First-principles data

- R-3m PtCoO2(0001) on Fm-3m Rb2PbCl6(111): r²SCAN+rVV10 shortest distance across 2.29 Å, interface dipole 0.17 eV
- Ti₅Si₄(001) (P4₁2₁2)/BaHCl(001) (P4/nmm): r²SCAN+rVV10 shortest distance across 2.40 Å, interface dipole 0.72 eV
- Co₂Si(100) (Pnma)/NiSi₃P₄(100) (I4̄2m): r²SCAN+rVV10 shortest distance across 2.09 Å, interface dipole -0.93 eV
- Pnnm NiSb2(010) on Cmcm Gd3NbO7(100): r²SCAN+rVV10 shortest distance across 2.07 Å
- Ti₃InN(100) (Pm3̄m)/AgI(100) (F4̄3m): r²SCAN+rVV10 shortest distance across 2.72 Å, interface dipole -0.78 eV
- Ti(0001) (P6₃/mmc)/Gd₃NbO₇(100) (Cmcm): r²SCAN+rVV10 shortest distance across 1.90 Å, interface dipole 2.72 eV
- Fm-3m Ir2P(111) on Fm-3m Be2C(111): r²SCAN+rVV10 shortest distance across 2.23 Å, interface dipole 1.69 eV
- P63/mmc AuSn(10-11) on F-43m AlAs(110): r²SCAN+rVV10 shortest distance across 2.47 Å, interface dipole -0.14 eV
- Pm-3m ScPd3(100) on Pnma Sb2Se3(100): r²SCAN+rVV10 shortest distance across 2.47 Å, interface dipole 0.06 eV
- NiSi(001) (Pnma)/CoF₂(110) (P4₂/mnm): r²SCAN+rVV10 shortest distance across 1.70 Å, interface dipole -0.62 eV
- MgSe(100) (Fm3̄m)/LaAlO₃(011̄2) (R3̄c): r²SCAN+rVV10 shortest distance across 1.95 Å
- P-6m2 MoP(0001) on P4/nmm NdSF(001): r²SCAN+rVV10 shortest distance across 2.39 Å, interface dipole -0.49 eV
- ScAs(100) (Fm3̄m)/Te(101̄0) (P3₁21): r²SCAN+rVV10 shortest distance across 2.79 Å, interface dipole -0.50 eV
- PtGe(011) (Pnma)/TiS₂(0001) (P3̄m1): r²SCAN+rVV10 shortest distance across 2.32 Å, interface dipole -1.05 eV
- Zr₂InN(0001) (P6₃/mmc)/CaTe(100) (Fm3̄m): r²SCAN+rVV10 shortest distance across 2.94 Å, interface dipole 1.84 eV
- In(110) (I4/mmm)/CaH₂(100) (Pnma): r²SCAN+rVV10 shortest distance across 1.99 Å, interface dipole 0.38 eV
- HoMg(110) (Pm3̄m)/AlInN₂(100) (Pmc2₁) [wurtzite (11-20)]: r²SCAN+rVV10 shortest distance across 2.12 Å, interface dipole 0.35 eV
- CuAl₂(211) (I4/mcm)/CdTe(110) (F4̄3m): r²SCAN+rVV10 shortest distance across 2.54 Å, interface dipole 0.04 eV
- C(0001) (P6₃/mmc)/HfO₂(111) (Fm3̄m): r²SCAN+rVV10 shortest distance across 3.02 Å, interface dipole -0.29 eV
- TiSi₂(111) (Fddd)/NaMgAs(001) (P4/nmm): r²SCAN+rVV10 shortest distance across 2.58 Å, interface dipole 1.99 eV
- Sm(0001) (P6₃/mmc)/SiO₂(100) (I4̄2d): r²SCAN+rVV10 shortest distance across 2.30 Å
- VN(100) (Fm3̄m)/BeTe(100) (F4̄3m): r²SCAN+rVV10 shortest distance across 1.61 Å, interface dipole -1.62 eV
- Ir₃Si(001) (I4/mcm)/Ba₂ZnBi₂(010) (Ibam): r²SCAN+rVV10 shortest distance across 2.78 Å, interface dipole 2.59 eV
- C(0001) (P6₃/mmc)/ZrSe₃(001) (P2₁/m): r²SCAN+rVV10 shortest distance across 3.59 Å, interface dipole -0.56 eV